At the DFT-PBEsol level, ordered In0.5Al0.5P0.5As0.5 (Pmn2_1, #31) (lattice fixed to that of InGaPAs) shows a calculated smallest direct gap of 1.214 eV. According to HISS, C4H5N3Se (P-1, #2) (under 3 GPa) has a calculated smallest direct gap of 4.746 eV.